Simulation summary

| compound | space group | theory | remark | energy relative to the composition-weighted average of HfWV2O8 and HfWIr2O8 in their Pmmm forms [meV atom⁻¹] |
|---|---|---|---|---|
| HfWVIrO8 | No. 47 | r2SCAN+rVV10 | doubtful: it includes the strain energy of another functional's geometry | 48.45 |